Simulation summary

formula & space group & system & method & remark & result \\
\hline
tetragonal Yb$_{2}$Eu$_{2}$Bi$_{2}$O & I4/mmm, No. 139 & (1,1) superlattice & TASK & 4f moments left out & DOS near E$_{F}$ (about ±0.4 eV) 1.465 states/eV per atom; spin polarization P close to the Fermi level 99.93 %; max. atomic spin moment m$_{s}$ 6.618 Bohr magnetons \\
Zr2WSi2 & P4/mbm & - & TPSS & - & DOS near E$_{F}$ (about ±0.4 eV) 0.375 states/eV per atom \\
hexagonal YLu & P$\bar{6}$m2, No. 187 & (3,3) superlattice & DFT-HSE06 & - & volume per atom 32.1 Å³/atom \\
tetragonal Nb$_{2}$CoIrSi$_{2}$ & P$\bar{4}$m2, No. 115 & (1,1) superlattice & MS-B86bl & - & hole effective mass (harmonic mean over directions) 0.313 m0 \\
FeCoNiPt & Pmm2 & 1 + 1 superlattice & EAM (force field) & - & volume per atom 11.7 Å³/atom \\
hexagonal HfZr$_{3}$Ti$_{3}$In & P$\bar{6}$m2, No. 187 & (1,1) superlattice & mBEEF & doubtful: it includes the strain energy of another functional's geometry & formation energy per atom -0.03 eV/atom \\
tetragonal Pt$_{4}$CoNi & P4/nmm, No. 129 & - & LDA (VWN) & - & DOS near E$_{F}$ (about ±0.4 eV) 1.311 states/eV per atom; spin polarization P close to the Fermi level -29.61 %; max. atomic spin moment m$_{s}$ 1.943 Bohr magnetons \\
tetragonal CaRhGeN & P4/nmm, No. 129 & - & DFT-HSE06 & - & volume per atom 16.5 Å³/atom \\
orthorhombic MgLaNdCoCd & Pmmm, No. 47 & (1,1) superlattice & DFT-HSE06 & - & net spin moment 0.60 Bohr magnetons per atom \\
tetragonal Tl$_{2}$Ag$_{2}$SeS & P4mm, No. 99 & (1,1) superlattice & DFT-r2SCAN & - & onset energy of strong light absorption (abs. coeff. 10/μm) 1.329 eV; reflectance (589 nm) 35.48 %; n(589 nm) 3.659; optical constant k at λ = 589 nm 0.990; n(193 nm) 1.619; optical constant k at λ = 193 nm 2.021 \\
chalcopyrite copper gallium telluride & - & - & DFT-r2SCAN & - & conduction-band effective mass 0.07 m0 \\
tetragonal Ir$_{2}$PtNi & I$\bar{4}$m2, No. 119 & - & AM05 & - & DOS near E$_{F}$ (about ±0.4 eV) 1.180 states/eV per atom \\